[ωB97M-V//ωB97X-D3(BJ)] gas-phase dissociation NbCl5(thf)⁺ → NbCl5 + THF⁺, thf: tetrahydrofuran (remark: not checked against measurements): D(0 K) = 0.83 eV
[BEEF-vdW on rev-vdW-DF2 geometries] bare Cu(110) substrate, ordered monolayer of the carboxylic acid C11H5F17O2 (R-COOH → RCOO* + ½ H2, R = 1H,1H,2H,2H-perfluorodecyl), surface density 2.79 molecules per nm², 1 in each cell (remark: not checked against measurements; a thicker slab binds a little more weakly): SAM formation energy per molecule vs the unfunctionalized surface and gas-phase precursor (negative if exothermic) = -1.59 eV
[HSE06 on r²SCAN geometries] amorphous InZnO_x (In/Zn = 1/2), O atom (bonded to 1 In and 3 Zn at 1.94 to 2.36 Å), melt-quench model no. 5, without defects (remark: such values missed their lab check; a learned potential made the glass): C_Q(¹⁷O) = 1.75 MHz
[PBEsol ΔSCF on r²SCAN geometries] amorphous ZrO2 between Pt(111) electrodes, O atom (bonded to 3 Zr at 2.15 to 2.46 Å and 1 Pt at 2.16 Å; 2.2 Å into the amorphous ZrO2 from the electrode's outer plane) in a stack (remark: atoms' shifts narrowly missed their lab check; one small model of the interface; the oxide's binding energies are probably too high): Fermi-level-referenced O 1s binding energy (calibrated with one measured line) = 529.75 eV
[HSE06-D3(BJ)//r²SCAN+rVV10 with a CCSD(T) cluster correction] H-passivated Ge(001)-(2×1), reaction SiH3(g) + H* → SiH4(g) (abstraction by a radical) at a surface Ge atom, 2.56 nm² surface cell (remark: not checked against measurements): reaction energy after desorption of the gaseous product, relative to the separated reactants = -0.86 eV, reaction energy to the adsorbed product state, referenced to the separated reactants, before desorption = -1.16 eV, E_des of the gaseous product = 0.30 eV
[r²SCAN+rVV10] regular Ga-O bond near the interface of SiO2 on the polar faces of GaN, 0.0 Å into the GaN from interface 1, the Ga face, (0001), of GaN against SiO2, total charge 0, reaction: Ga-O + H2O → Ga-OH + H-O (remark: one path at one site in one model; not checked against measurements): forward reaction barrier = 0.13 eV
[r²SCAN on HSE06 geometries] beta-Si3N4 (P63/m, #176), O interstitial neighboring Mg incorporated on the Si sublattice, charge -1, spin 1/2, about Cs symmetry, nucleus: O with 1 N at 1.34 Å and 1 Mg at 2.25 Å, part of the defect and with the most spin: ¹⁷O nuclear quadrupole coupling e²Qq/h = 16.1 MHz, net unpaired spin inside the atomic Voronoi polyhedron = 0.551 electrons
[LDA] t-phase Hf0.5Zr0.5O2 (P42/nmc) with 6.25% Na (cation-site basis) and 4.69% compensating O vacancies (O-site basis), fully relaxed Hf15Zr15Na2O61 supercell, one special quasi-random structure (remark: not checked against measurements; the tetragonal cell is distorted, and is tetragonal only on average): mean electronic dielectric constant = 5.17
[HSE06-D3(BJ)//r²SCAN+rVV10] amorphous form of GaF3, reaction Ga(C2H5)* + 2 F* → Ga vacancy + GaF2(C2H5)(g) at a top Ga atom (originally bonded to 5 F), 1.39 nm² surface cell (remark: not checked against measurements; one site of one small amorphous model): energy cost of releasing the etch product from the surface into the gas phase = 3.05 eV
[optB88-vdW on rev-vdW-DF2 geometries] clean NiAl(110), ordered monolayer of the sulfonic acid C12H26O3S (R-SO3H → RSO3* + ½ H2, R = dodecyl), surface density 3.46 molecules per nm², 2 in each cell (remark: not checked against measurements): SAM formation energy per molecule vs the unfunctionalized surface and gas-phase precursor (negative if exothermic) = -3.32 eV
[r²SCAN+rVV10 on rev-vdW-DF2 geometries] clean MgO(100), ordered monolayer of the sulfonic acid C8H18O3S (R-SO3H → RSO3* + H*, R = octyl, H* on a surface anion), surface density 4.55 molecules per nm², 2 in each cell (remark: not checked against measurements): SAM formation energy per molecule vs the unfunctionalized surface and gas-phase precursor (negative if exothermic) = -2.84 eV
[LC-ωPBE-D3(BJ)/SMD//B3LYP-D4] cleavage of the Ti–O bond by HF in water for the TiF3-OTi(OH)3 cluster model of TiO2, 3 additional explicit waters, etchant concentration 1 mol/L, via initial coordination of the entering group to the metal (remark: this method missed its lab check; includes the metal's uptake of water; the metal may hold too few waters; forms with a further bridge, which can be much lower, were left out): ΔG(separated reactants → reactant complex) at 25 °C = -26.0 kJ mol⁻¹, ΔG_TS1 referenced to the separate reactants (Ti–F bond making and H transfer, T = 25 °C) = 5.1 kJ mol⁻¹, G_rel of the 1st intermediate (intact bond, new metal-bound group other than H2O, T = 25 °C, referenced to separated reactants) = -60.1 kJ mol⁻¹, relative free energy of the second transition structure (H transfer) at 25 °C, with the sum of the isolated reactants set to zero = -24.1 kJ mol⁻¹, Gibbs energy of the 2nd intermediate with respect to the infinitely separated reactants at 25 °C (bond retained, new group other than water coordinated to the metal) = -45.6 kJ mol⁻¹, Gibbs free energy of TS3 (Ti-O bond cleavage) relative to the separated reactants at 25 °C = -9.8 kJ mol⁻¹
[HISS] V_O with added F near the a-HfO2/a-SiO2 interface, 2.0 Å deep in a-HfO2, measured from interface 1 (remark: one site in one model; not checked against measurements): binding energy Eb referenced to an isolated F atom, positive for a bound state, for the Fermi level at the conduction band minimum of amorphous HfO2 = 3.49 eV
[optB88-vdW//rev-vdW-DF2] the reaction Al(dmap)Cl2* → AlCl2* + dmap* on Al-terminated Ni2Al3(10-11), dmap: 1-dimethylamino-2-propoxide (remark: the same calculation in rev-vdW-DF2 missed its lab check; DFT didn't follow the whole path): ETS − EIS, with the adsorbed reactant as initial state = 1.16 eV, ETS − E(gas-phase reactant) = -1.04 eV
[RPBE on rescaled r²SCAN geometries] NiSi (Pnma), free-standing 1.11 nm thick (001) film, 16 atomic layers, both faces Si-terminated and cut 0.59 Å above the next Ni layer, with 5.9 O atoms/nm² adsorbed in an ordered layer on the top face, 300 K, current along [010] (remark: not checked against measurements): Sharvin conductance per unit width with EF shifted by -0.2 eV = 6.19 G₀/nm, Sharvin conductance per unit width with EF shifted by -0.1 eV = 5.65 G₀/nm, Sharvin conductance per unit width with EF shifted by +0.1 eV = 6.06 G₀/nm, Sharvin conductance per unit width with EF shifted by +0.2 eV = 5.89 G₀/nm
[HSE06 on r²SCAN geometries] amorphous InZnO_x (In/Zn = 5/1), O atom (bonded to 4 In; 3.83 Å from the defect) at interstitial H (charge +1; as a hydroxyl; nearest metals In at 2.6 Å, In at 2.6 Å, In at 2.6 Å, In at 2.8 Å and Zn at 2.8 Å) (remark: such values missed their lab check; a learned potential made the glass; includes a lasting rearrangement of the glass): C_Q(¹⁷O) = 1.39 MHz
[r²SCAN] CdTe, Te interstitial, μ_tot(q = +2) = 0 μB, μ_tot(q = +1) = 1 μB (remark: the same atoms are lower as another defect; one vibration describes it poorly; one charge would lose its carrier to a band; such barriers missed their lab check, and real ones can be far lower): classical hole capture barrier at charge +1 from the configuration coordinate diagram = 0.39 eV
[r²SCAN + harmonic transition-state theory] O monovacancy close to the am-SiO2/beta-Ga2O3(-201) heterointerface, 5.1 Å into the amorphous SiO2 from interface 1, total charge 0, reaction: Si-Si + HF → Si-F + H-Si (remark: one path at one site in one model; an end point may not be fully relaxed; only H's modes are counted; no tunnelling; not checked against measurements): kH/kD for the forward reaction at 125 °C = 4.1, kH/kD for the forward reaction at 400 °C = 2.5, kH/kD for the reverse reaction at 125 °C = 3.0, kH/kD for the reverse reaction at 400 °C = 2.0
[rev-vdW-DF2//r²SCAN+rVV10] α-AlF3(11-20), reaction Al(NH3)* + NH3(g) → Al(NH3)2* at a top Al atom (originally bonded to 5 F), 1.39 nm² surface cell (remark: not checked against measurements; a state may be metastable): ligand-uptake reaction energy = -1.30 eV
[GGA-PBEsol] hydroxylated m-HfO2(-111) with 2.3 terminal and 2.3 bridging OH groups per nm², band of the skeletal bend at Hf bonded to six O (mixed with the In-O stretch of O bonded to two Hf and In; symmetric Hf-O stretch of O bonded to two Hf and In; one mode per cell) at the reacting site after the step O-H* + InMe3 → O-InMe2* + CH4, cell area 1.3 nm² (remark: such values missed their lab check in r2SCAN+rVV10; another conformer than in r2SCAN+rVV10; noisy force constants; the product may have lower forms): harmonic frequency = 607 cm⁻¹
[r²SCAN] TaSi2 (P6222), interstitial B next to a vacancy of Ta, in a hole beside the vacant site: relaxation volume in a 243-site supercell = 2.3 Å³, distance from the point-defect atom to the closest silicon atom = 1.98 Å, B defect to vacant-site-center distance = 2.67 Å, Q_Bader(B), defect atom = -2.43 e
[rev-vdW-DF2] bare monoclinic WO3(001), ordered monolayer of the phosphonic acid C6H2F5O3P (R-PO(OH)2 → RPO3H* + H*, R = pentafluorophenyl, H* on a surface anion) (remark: not checked against measurements; a small difference, which magnifies errors; at one density or more, protons moved, so the layer isn't quite the equation's product): ΔE per added molecule (1.84 → 3.69 molecules/nm², ΔE < 0 favorable) = -2.2 eV
[HSE06 on r²SCAN geometries] amorphous In-Ga-Zn oxide (In:Ga:Zn = 5:1:6), O atom (bonded to 1 In and 3 Zn at 1.89 to 2.16 Å), defect-free, quenched sample 7 (remark: such values missed their lab check; a learned potential made the glass): C_Q(¹⁷O) = -2.79 MHz
[r²SCAN] alpha-quartz GeO2, Ge vacancy defect, total magnetic moment 1 μB for q = -1 and 0 μB for q = -2, metastable configuration at q = -1 (remark: one charge is never the lowest (negative U); one vibration describes it poorly; from an extrapolated curve; such values missed their lab check): Huang-Rhys parameter for charge state -1, from the relaxed geometry of charge state -2 = 62